Relaxed structures from a DFT study of the aqueous cleavage of the Si-Si bond of Si(OH)3-SiF3 (a cluster model of silicon) by water; 3 further explicit waters

They can include metastable forms and fragments. Learned potentials proposed many of the starting structures.

The reactants' complex (3 F, 11 H, 7 O and 2 Si atoms, singlet), relaxed in B3LYP-D4 in a continuum of water:
23
pbc="F F F"
O -0.543 -0.859 2.225
Si 0.301 -0.302 0.963
O 1.837 -0.096 1.456
O -0.396 1.044 0.342
Si 0.283 -1.867 -0.779
F 1.185 -1.424 -2.036
F -1.174 -2.131 -1.406
F 0.822 -3.332 -0.393
O -3.136 0.716 -0.176
O 3.391 0.985 -0.49
O 1.096 2.205 -1.513
O -3.135 -1.196 1.785
H -1.531 -1.003 2.126
H 2.482 0.287 0.807
H 0.101 1.526 -0.388
H -2.177 0.916 -0.093
H -3.236 0.342 -1.065
H 3.83 0.326 -1.052
H 4.098 1.585 -0.203
H 0.9 1.889 -2.408
H 1.976 1.824 -1.291
H -3.269 -0.519 1.074
H -3.706 -0.916 2.517

The products' complex (3 F, 11 H, 7 O and 2 Si atoms, singlet), relaxed in B3LYP-D4 in a continuum of water:
23
pbc="F F F"
O -1.664 -1.902 -0.345
Si -1.397 -0.35 -0.732
O -1.055 0.612 0.546
O -2.781 0.148 -1.438
Si -0.3 3.034 0.129
F -1.463 2.846 -0.952
F -0.911 3.12 1.598
F 0.16 4.552 -0.142
O 2.124 -1.08 -0.181
O -0.081 -0.192 -1.722
O 0.539 -3.314 0.277
O 0.908 -0.201 2.131
H -0.879 -2.465 -0.095
H -0.362 0.301 1.201
H -2.873 1.09 -1.647
H 0.887 2.22 -0.036
H 1.548 -0.673 -0.863
H -0.094 -0.652 -2.576
H 1.524 -0.47 1.411
H 1.239 -2.631 0.161
H 0.565 -3.544 1.219
H 3.034 -1.004 -0.507
H 1.332 0.555 2.565

An intermediate (3 F, 11 H, 7 O and 2 Si atoms, singlet), relaxed in B3LYP-D4 in a continuum of water:
23
pbc="F F F"
O 2.11 -0.04 -1
Si 0.857 0.91 -0.441
O 0.284 0.689 1.098
O 0.113 2.011 -1.451
Si 2.388 2.567 0.32
F 1.733 3.884 1.018
F 3.366 3.237 -0.795
F 3.456 2.09 1.452
O -2.907 -0.094 -0.446
O -1.622 -1.249 1.695
O -0.147 -2.877 -0.016
O -0.385 -0.446 -1.146
H 1.906 -0.844 -1.503
H -0.408 0.018 1.306
H -0.561 1.694 -2.072
H -3.156 0.832 -0.3
H -2.694 -0.451 0.446
H -1.176 -2.007 1.256
H -1.797 -1.523 2.608
H 0.748 -3.141 0.255
H -0.503 -3.638 -0.503
H -1.358 -0.252 -0.98
H -0.247 -1.371 -0.802

An intermediate (3 F, 11 H, 7 O and 2 Si atoms, singlet), relaxed in B3LYP-D4 in a continuum of water:
23
pbc="F F F"
O -1.82 -2.413 2.718
Si -0.988 -1.405 1.742
O 0.558 -1.865 1.949
O -1.323 0.134 2.137
Si 2.622 0.07 0.211
F 2.711 -0.064 -1.477
F 2.157 1.702 0.213
F 4.249 0.344 0.454
O -1.349 0.517 -1.457
O 0.517 0.124 -3.131
O -0.545 2.133 0.397
O -1.442 -1.556 0.15
H -2.781 -2.314 2.789
H 1.249 -1.352 1.443
H -1.048 0.882 1.556
H -1.417 -0.323 -0.901
H -0.589 0.375 -2.152
H 0.634 0.87 -3.742
H 1.352 0.067 -2.622
H 0.433 2.18 0.366
H -1.052 1.24 -0.806
H -1.259 -2.393 -0.306
H -0.869 3.045 0.47

An intermediate (3 F, 11 H, 7 O and 2 Si atoms, singlet), relaxed in B3LYP-D4 in a continuum of water:
23
pbc="F F F"
O -1.316 -0.349 1.214
Si -0.337 0.951 0.718
O 1.191 0.601 0.137
O -0.904 2.519 0.963
Si 0.785 1.228 2.866
F 1.638 -0.043 3.444
F -0.091 1.635 4.187
F 1.926 2.398 2.883
O -0.56 -1.146 -2.272
O -1.044 0.856 -0.927
O 1.973 -0.448 -2.445
O -0.917 -2.679 -0.22
H -1.318 -0.564 2.158
H 1.336 0.371 -0.803
H -1.363 2.934 0.216
H -0.674 -1.876 -1.572
H 0.423 -1.039 -2.443
H -1.999 1.02 -0.963
H -0.814 -0.245 -1.717
H 2.209 0.1 -3.21
H 2.7 -1.084 -2.348
H -1.129 -1.913 0.369
H -1.717 -3.227 -0.236
